DFT results

alpha-quartz GeO2, F–F defect pair (FO–FO), charge -1, spin 1/2, about C1 symmetry, nucleus: Ge with 2 O at 1.82 Å, 1 F at 1.83 Å and 1 Ge at 2.67 Å, with the most spin by DD-PBE0 on HSE06 geometries (remark: this charge is never the stable one) → quadrupole coupling eQVzz/h of ⁷³Ge 60.6 MHz, net spin on the atom (in its Voronoi cell) 0.299 electrons
hexagonal La2O3 [P-3m1], Ge on La's site next to N on O's site, charge +3, spin 1/2, on the O site with 4 La at a mean 2.39 Å, about C1 symmetry, nucleus: Ge with 3 O at 1.75 to 1.77 Å and 1 N at 1.91 Å, part of the defect, 1.91 Å from the atom with the most spin by DFT-HSE06 → quadrupole coupling eQVzz/h of ⁷³Ge 31.5 MHz, field-gradient asymmetry η 0.78, net spin on the atom (in its Voronoi cell) 0.001 electrons, net s spin on the atom (in its PAW sphere) -0.005 electrons, net p spin on the atom (in its PAW sphere) -0.007 electrons, net d spin on the atom (in its PAW sphere) 0.005 electrons